Formula	Case	Theory	Remark	Result
Fm-3m PbS(100)/Ia-3 Sc2O3(100) heterojunction	-	r2SCAN+rVV10 with HSE06 band edges	-	valence-band edge of PbS above that of Sc2O3 2.89 eV
Fm-3m CdO(100) on Pn-3m SiC2N4(100)	-	r2SCAN+rVV10 with HSE06 band edges	-	valence-band edge of CdO above that of SiC2N4 -0.19 eV; conduction-band edge of CdO above that of SiC2N4 -4.88 eV
Al_Si at the Ti(0001)/4H-SiC(0001) interface	sheet concentration of 0.76×10¹⁴ atoms/cm²	r2SCAN	the reference site may not be converged; an idealized interface; this method failed its lab check on Si and Ge	difference in dopant formation energy, interface minus bulk 4H-SiC -0.47 eV
Bi in place of Ge or Si at the interface of NiSi0.5Ge0.5(010) on Si0.5Ge0.5(001)	1.62×10¹⁴ per cm²	r2SCAN	an idealized interface; this method failed its lab check	site energy w.r.t. the main interface site (substituting for Si, 1st Si0.5Ge0.5 atomic layer) 0.31 eV; site energy w.r.t. the main interface site (substituting for Ge, 1st Si0.5Ge0.5 atomic layer) 0.00 eV; dopant energy on the Ge sublattice deep inside NiSi0.5Ge0.5, relative to the primary interface site 1.02 eV